Simulation summary

Calculations on trigonal Zr2Ni4ZnAl (11-20) (P-3m1, #164) (10.1 Å slab) with r²SCAN yield a calculated band gap of 0.00 eV.

Calculations on orthorhombic Y4CN (110) (Imma, #74) (7.5 Å slab) with LDA yield a density of states within about 0.2 eV of the Fermi level of 0.918 states/eV per atom.

With PET-OMat-S (machine-learned potential), we obtain for tetragonal Na2Fe2OSe2 (I4/mmm, #139) a lowest optical phonon at the zone centre (negative if imaginary) of 96.61 cm⁻¹.

With PBEsol, we obtain for Cu substituting for Mn in Ta2MnFe (P4/mmm) (1 in 8) a density of states within about 0.4 eV of the Fermi level of 0.706 states/eV per atom, a spin polarisation near the Fermi level of 36.19 %, a net spin moment of the cell of 5.994 μB and a largest spin moment on one atom of 1.026 μB.

With r²SCAN, we obtain for tetragonal MgSc3Pd2 (P4/mmm, #123) a calculated band gap of 0.00 eV.

With WC, we obtain for tetragonal ordered Rb0.5K0.5N3 (I422, #97) a calculated band gap of 4.24 eV.

With PBEsol, we obtain for Co on the Ge site (8-fold site) in orthorhombic Ca5Ge3O (Fmmm, #69) (site fraction 1/12) a density of states within about 0.4 eV of the Fermi level of 0.578 states/eV per atom, a spin polarisation near the Fermi level of -15.63 %, a net spin moment of the cell of 1.831 μB and a largest spin moment on one atom of 1.677 μB.

With PBEsol, we obtain for Na on the Zr site (7-fold site) in hexagonal Zr5InPb3 (P6_3/mcm, #193) (site fraction 1/20) a substitution energy of 1.43 eV.

Calculations on Ni on the Ir site in rhombohedral LaIrAl2 (R3m, #160) (site fraction 1/16) with PBEsol yield a density of states within about 0.4 eV of the Fermi level of 0.671 states/eV per atom.

Calculations on monoclinic Y2ScIn3Se6 (C2/m, #12) with r²SCAN yield a calculated band gap of 0.79 eV.

Calculations on a neutral Te vacancy (next to 2 Ti and 1 Zr) in monoclinic ordered Zr0.5Ti0.5Te2 (P2/m, #10) (24 atoms per supercell) with PBEsol+DMFT yield a largest lasting moment of a d shell in the paramagnet of 0.342 μB and a largest instantaneous moment of a d shell of 1.587 μB.

Calculations on Al on the Si site in B20 NiSi (site fraction 1/16) with HSE06 (remark: doubtful: the average over energy may be far from the value at the Fermi level itself, and can even change the other way) yield a density of states within about 0.4 eV of the Fermi level of 0.230 states/eV per atom.

With r²SCAN, we obtain for P on the Sb site (site 2 of 3) in monoclinic InGa3AsSb3 (Pm, #6) (site fraction 1/12) a substitution energy of -0.65 eV.

With LDA+U, we obtain for Mo on the Nb site in monoclinic NbOBrI2 (C2/m, #12) (site fraction 1/6) a net spin moment of the cell of 0.999 μB and a largest spin moment on one atom of 0.973 μB.

Calculations on cubic Ti2CoCu (Fm-3m, #225) with r²SCAN yield a density of states within about 0.2 eV of the Fermi level of 1.040 states/eV per atom and a mean Fermi velocity of 2.607 10⁵ m/s.

Calculations on NaLiMnI2Br2 (C2) with r²SCAN yield a transverse speed of sound in a polycrystal of 1.151 km/s and an elastic Debye temperature of 117.9 K.